HSE06 on r²SCAN geometries gives an O atom (neighbours Ga at 1.80 Å (which has 3 O), Zn at 1.90 Å (4 O), In at 2.12 Å (5 O); 2.81 Å from the defect) at an O vacancy holding one H (charge +1; as H on metal; the missing O was bonded to 2 Ga and 1 Zn; nearest metals Ga at 1.8 Å, Ga at 1.9 Å, Zn at 2.6 Å, Zn at 3.0 Å and Zn at 3.2 Å) in low-density amorphous InGaZnO4 (5.24 g/cm³) (remark: such values missed their lab check; a learned potential made the glass) a ¹⁷O quadrupolar coupling constant C_Q of -4.49 MHz and an electric field gradient asymmetry parameter of 0.67.

HSE06 on r²SCAN geometries predicts that an O atom (bonded to 1 In and 2 Ga at 1.83 to 2.05 Å) in amorphous indium gallium zinc oxide with an atomic ratio of In:Ga:Zn = 1:1:2 (defect-free, quenched sample 5) (remark: such values missed their lab check; a learned potential made the glass) has a ¹⁷O quadrupolar coupling constant C_Q of 5.41 MHz.

HSE06 on r²SCAN geometries predicts that an O atom (bonded to 3 In and 1 Ga; 3.41 Å from the defect) at interstitial H (charge -1; as H on metal; nearest metals In at 1.8 Å, In at 2.0 Å, In at 2.4 Å, In at 3.2 Å and In at 3.6 Å) in amorphous indium gallium zinc oxide with an atomic ratio of In:Ga:Zn = 4:1:1 (remark: such values missed their lab check; a learned potential made the glass; the structure isn't a minimum in HSE06; usually not the lowest form at this charge; includes a lasting rearrangement of the glass) has a ¹⁷O quadrupolar coupling constant C_Q of 1.94 MHz.

HSE06 on r²SCAN geometries predicts that an O atom (bonded to 2 In and 2 Ga; 3.29 Å from the defect) at an O vacancy holding one H (charge -1; as H on metal; the missing O was bonded to 3 In and 1 Ga; nearest metals Ga at 1.7 Å, In at 1.8 Å, In at 2.5 Å, Ga at 3.6 Å and Ga at 3.7 Å) in amorphous ternary oxide containing indium and gallium in a mole ratio of 1 to 1 (remark: such values missed their lab check; a learned potential made the glass; metals trap two of the electrons, and in HSE06 such forms are almost never as stable as charge +1) has a ¹⁷O quadrupolar coupling constant C_Q of 2.56 MHz.

r2SCAN gives an O atom (bonded to 3 In and 1 Zn at 2.06 to 2.30 Å) in amorphous indium gallium zinc oxide with an atomic ratio of In:Ga:Zn = 3:1:2 (defect-free, quenched sample 3) (remark: such values missed their lab check; a learned potential made the glass; the sign means little, as η is near 1) a ¹⁷O quadrupolar coupling constant C_Q of -2.81 MHz and an electric field gradient asymmetry parameter of 0.97.

LAK on r²SCAN geometries predicts that an O atom (bonded to 4 In at 2.15 to 2.32 Å) in amorphous In-Zn oxide (In:Zn = 1:1) (defect-free, quenched sample 1) (remark: such values missed their lab check; a learned potential made the glass) has a ¹⁷O quadrupolar coupling constant C_Q of -2.77 MHz.

r2SCAN predicts that an O atom (bonded to 2 In and 1 Ga; 3.14 Å from the defect) at an O vacancy holding one H (charge -1; as H on metal; the missing O was bonded to 1 In, 1 Ga and 2 Zn; nearest metals Zn at 1.6 Å, In at 2.0 Å, In at 2.2 Å, Zn at 2.3 Å and Ga at 3.0 Å) in amorphous indium gallium zinc oxide with an atomic ratio of In:Ga:Zn = 4:2:3 (remark: such values missed their lab check; a learned potential made the glass; it may ionize in a larger cell; metals trap two of the electrons, and in HSE06 such forms are almost never as stable as charge +1) has a ¹⁷O quadrupolar coupling constant C_Q of 5.82 MHz and an electric field gradient asymmetry parameter of 0.37.